* RbCaBi (Pnma): DFT (r2SCAN) total magnetic moment per atom 0.00 μ_B/atom
* Cs2SiF6 (Fm-3m): hybrid DFT (HSE06) formation energy from the elements -3.31 eV per atom [lab value: formation enthalpy -2801 kJ/mol (298 K)]
* BaSrFe2O5 (Immm): hybrid DFT (HSE06) computed direct gap Eg^dir 2.26 eV
* WSCl2 (I-4m2): r2SCAN+U formation energy from the elements -0.58 eV per atom
* CuBTe2 (I-42d): r2SCANh computed band gap 1.80 eV
* Cs2InAlH6 (Fm-3m): DFT (r2SCAN) crystallographic density Dx 4.06 g/cm3, ΔE vs. competing phases 127 meV per atom, cohesive energy of the solid 2.30 eV per atom
* CeCo3B2 (P6/mmm): DFT (r2SCAN) largest local moment 0.72 μB, saturation magnetic polarisation Js 0.00 T, unsigned degree of spin polarisation at EF 40 %, energy change from FM to the most stable non-FM ordering -24 meV per magnetic atom
* Ba4AgBiTe2 (I4/mmm): r2SCAN+rVV10 crystallographic density Dx 5.36 g/cm3, cohesive energy of the solid 3.82 eV per atom
* Eu2IF3 (P-3m1): DFT (r2SCAN) formation energy from the elements -3.53 eV per atom
* Rb4OsO4 (C2/m): DFT (r2SCAN) formation energy from the elements -1.41 eV per atom
* SiAsH (R-3): r2SCAN+rVV10 volume 17.6 Å³/atom
* Mg5CdS6 (Cm): r2SCANh total magnetic moment per atom 0.00 μ_B/atom